Simulation summary

With r2SCAN+rVV10, we obtain for F in place of O at the 180° domain wall on (100) in tetragonal BaTiO3 (with a and b clamped to SrTiO3, charge +1, defect at (0.5, 0.5, 0) of the non-polar parent's cell, one defect per 65 Å² of wall) a shortest bond of F (at its best place at the wall) of 2.23 Å, a Bader charge of F (at its best place at the wall) of -0.84 e, a shortest bond of F (in its preferred domain) of 2.20 Å and a Bader charge of F (in its preferred domain) of -0.84 e.